First-principles data

Formula & Space group & System & Functional & Remark & Result \\
\hline
cubic Y2O3 & Ia-3 & Fe on Y's site, in its lowest form at each charge & HSE & the supercell may bias an open shell's anisotropy; not checked against measurements & (+1/0) charge transition level above the VBM at -1.5% hydrostatic volume change 0.964 eV; (+1/0) charge transition level above the VBM at +1.5% hydrostatic volume change 0.893 eV; charge transition level ε(+1/0) relative to the VBM at -2% biaxial strain in the (001) plane, most favorable defect orientation 0.999 eV; charge transition level ε(+1/0) relative to the VBM at +2% biaxial strain in the (001) plane, most favorable defect orientation 0.925 eV; (+1/0) charge transition level above the VBM at -1% strain under uniaxial stress along [110], most favorable defect orientation 0.977 eV; (+1/0) charge transition level above the VBM at +1% strain under uniaxial stress along [110], most favorable defect orientation 0.934 eV \\
diamond-cubic Ge & Fd-3m & Al on Ge's site next to interstitial F, in its lowest form at each charge & HSE & - & (0/-2) charge transition level above the VBM at -1.5% hydrostatic volume change 0.569 eV; (0/-2) charge transition level above the VBM at +1.5% hydrostatic volume change 0.619 eV; (0/-2) charge transition level above the VBM at -1% strain under uniaxial stress along [110], most favorable defect orientation 0.521 eV; (0/-2) charge transition level above the VBM at +1% strain under uniaxial stress along [110], most favorable defect orientation 0.566 eV \\
diamond cubic Si & Fd-3m, cubic & complex formed by a substitutional antimony atom and a substitutional selenium atom, in its lowest form at each charge & HSE & - & (+1/0) charge transition level above the VBM at -1.5% hydrostatic volume change 1.008 eV; (+1/0) charge transition level above the VBM at +1.5% hydrostatic volume change 1.028 eV; charge transition level ε(+1/0) relative to the VBM at -2% biaxial strain in the (001) plane, most favorable defect orientation 0.858 eV; (+1/0) charge transition level above the VBM at -1% strain under uniaxial stress along [110], most favorable defect orientation 0.942 eV; (+1/0) charge transition level above the VBM at +1% strain under uniaxial stress along [110], most favorable defect orientation 0.990 eV \\
zinc-blende GaP & F-43m, cubic & complex formed by a substitutional silicon impurity at the gallium site and a gallium-site vacancy, in its lowest form at each charge & HSE & not checked against measurements & (-1/-2) charge transition level above the VBM at -1.5% hydrostatic volume change 0.858 eV; (-1/-2) charge transition level above the VBM at +1.5% hydrostatic volume change 0.889 eV; charge transition level ε(-1/-2) relative to the VBM at +2% biaxial strain in the (001) plane, most favorable defect orientation 0.768 eV; (-1/-2) charge transition level above the VBM at -1% strain under uniaxial stress along [110], most favorable defect orientation 0.841 eV; (-1/-2) charge transition level above the VBM at +1% strain under uniaxial stress along [110], most favorable defect orientation 0.861 eV \\